DFT results

Compound & Space group & Case & Method & Remark & Result \\
\hline
(100)-oriented LaRh2P2 surface & P4/nmm, no. 129 & t_film = 6.2 Å & HISS & - & work function 3.8 eV \\
(10-10)-oriented La6IrCo surface & R-3, no. 148 & t_film = 7.8 Å & vdW-DF-C09 & doubtful: it includes the strain energy of another functional's geometry & surface energy 0.9 J/m² \\
BeCd4S5 & I-4, no. 82 & - & DSH & - & theoretical widest gap near the Fermi level 2.976 eV; theoretical gap between filled and empty levels 2.976 eV \\
(001)-oriented K2IrCl2Br4 surface & C2/m, no. 12 & t_film = 5.8 Å & r2SCAN & - & density of states within about 0.2 eV of the Fermi level 0.400 states/eV per atom; spin polarisation near the Fermi level -91.79 %; largest spin moment on one atom 0.598 μB \\
MgZrPdCu & F-43m, no. 216 & - & LDA & - & density of states within about 0.4 eV of the Fermi level 0.671 states/eV per atom \\
Ca2Pt3AlSi4 & C222, no. 21 & platinum-site palladium (4-fold site), 1-in-9 replacement & HSE06 & - & density of states within about 0.4 eV of the Fermi level 0.283 states/eV per atom \\
LiOsF6 & R-3 & - & r2SCAN & - & energy of formation -2.4 eV per atom \\
Fe2PtNi2 & P4mm & Al substituting for Ni (site 1 of 4), 25% Al & PBEsol & - & lattice constant a 2.626 Å; lattice constant c 17.42 Å; mean distance from the doped site to its 12 nearest neighbours 2.565 Å; change in volume per atom 1.573 % \\